Simulation summary

Within r²SCAN, the (11-21) surface plane of AlNaTe2 (P3_121) is found to have a surface energy of 0.29 J/m².

Within r2SCAN+rVV10, Cr2SrTe4 (Imma) is found to have a total magnetic moment per atom of 0.86 μB per atom.

Fe3Ni3Sb4 (P4/mmm) was studied in r2SCAN+rVV10, where its theoretical density equals 8.25 g/cm3, its energy relative to the most stable decomposition products equals 299 meV per atom, its E_coh per atom equals 3.94 eV/atom and its DOS at E_F equals 0.46 per eV per atom.

Ga2OSc6 (Fm-3m) was studied in PBEsol, where its formation enthalpy equals -1.03 eV/atom.

Within r2SCAN+rVV10, AgBiMg (Pnma) is found to have a theoretical density of 8.01 g/cm3, an energy relative to the most stable decomposition products of 69 meV per atom, an E_coh per atom of 2.60 eV/atom and a DOS at E_F of 0.15 per eV per atom.

Within r²SCAN, Ga2Mn9SiTi6 (C222_1) is found to have a formation enthalpy of -0.28 eV/atom.

AtCrSe (Pmmn) was studied in HSE06, where its computed band-gap energy equals 0.56 eV.

Within r2SCAN+rVV10, O2P2Sr5 (P4_2/mbc) is found to have a total magnetic moment per atom of 0.00 μB per atom.

Within r²SCAN, Mn4BeAlB4 (Pmmm) is found to have an incompressibility of 138 GPa.

The (111) surface plane of Mn2NTi4 (Fd-3m) was studied in r²SCAN, where its surface energy equals 1.85 J/m².

Within r2SCAN+rVV10, Ag3Bi3NiSc (P3m1) is found to have an atomic volume of 22.5 Å3/atom.

AlO5ScSi (P2_1/c) was studied in r²SCAN, where its formation enthalpy equals -3.36 eV/atom.

(NH4)2Rb3Al4TaF22 (P1) was studied in HSE06, where its atomic volume equals 12.4 Å3/atom.

Within r2SCAN+U, In3O6W (R-3) is found to have a total magnetic moment per atom of 0.00 μB per atom.

Within HSE06, Fe2GaO4 (P4_122) is found to have a computed minimum direct band gap of 2.61 eV, a theoretical density of 5.53 g/cm3 and an energy relative to the most stable decomposition products of 21 meV per atom.

NaFeO3 (R-3) was studied in r²SCAN, where its largest atomic magnetic moment equals 2.31 μB, its μ_0M_s equals 0.00 T and its energy advantage of parallel spin alignment over the best alternative arrangement equals -101 meV per magnetic atom.

N5SiW3 (P-31m) was studied in r²SCAN, where its atomic volume equals 10.5 Å3/atom.

Within r²SCAN, InN3NdV (Pca2_1) is found to have a formation enthalpy of -1.05 eV/atom.

Within r²SCAN, AlO5ScTi (P-1) is found to have a theoretical density of 4.03 g/cm3, an energy relative to the most stable decomposition products of 23 meV per atom and an E_coh per atom of 6.78 eV/atom.

Within r²SCAN, Mg3Pt3Te4 (Cmmm) (spin polarization neglected) is found to have a formation enthalpy of -0.13 eV/atom.

Within r2SCAN+rVV10, B9Cl16Co3N9Ni2V3 (P3m1) is found to have an atomic volume of 16.5 Å3/atom.

Within r²SCAN, CaCuS2Sn (Pm) is found to have a formation enthalpy of -1.14 eV/atom.

BeFe6Ga (P4/mmm) was studied in PBEsol, where its largest atomic magnetic moment equals 2.38 μB, its μ_0M_s equals 1.59 T, its Fermi-level spin polarization magnitude equals 12 % and its energy advantage of parallel spin alignment over the best alternative arrangement equals 7 meV per magnetic atom.

Within HSE06, on r2SCAN+rVV10's cells, Br2Cl4Cs2ErIn (P4/mnc) (remark: 4f levels left out) is found to have a HSE06 band gap volume deformation potential of 4.05 eV and a dE_g/dP (HSE06) of -205.8 meV per GPa.

Within r²SCAN, Mg2MnN4W (Pmma) is found to have a largest atomic magnetic moment of 2.60 μB, a μ_0M_s of 0.00 T and an energy advantage of parallel spin alignment over the best alternative arrangement of -157 meV per magnetic atom.

tulameenite (CuFePt2) was studied in r²SCAN, where its atomic volume equals 13.7 Å3/atom.

Fe3GeMn2 (P6_3/mmc) was studied in r²SCAN, where its modulus of rigidity equals 77 GPa and its Young's modulus equals 191 GPa.

Cr2Gd4NiO12Ti (P-1) was studied in PBEsol, where its modulus of rigidity equals 89 GPa and its Young's modulus equals 231 GPa.

Al3CuO5 (P2_1/m) was studied in r²SCAN, where its atomic volume equals 9.7 Å3/atom.

Within r²SCAN, HoNiPb5 (I4/mcm) is found to have a theoretical density of 11.41 g/cm3, an energy relative to the most stable decomposition products of 106 meV per atom and a DOS at E_F of 0.56 per eV per atom.

Within r²SCAN, Ca2YFe6As6 (I4/mmm) is found to have a theoretical density of 5.82 g/cm3, an energy relative to the most stable decomposition products of 64 meV per atom, an E_coh per atom of 4.15 eV/atom and a DOS at E_F of 0.26 per eV per atom.

Within r²SCAN, NbSnTi2 (P4_2/mmc) (remark: the magnetic order is undecided) is found to have a largest atomic magnetic moment of 0.61 μB, a μ_0M_s of 0.28 T, a Fermi-level spin polarization magnitude of 21 % and an energy advantage of parallel spin alignment over the best alternative arrangement of 0.0 meV per magnetic atom.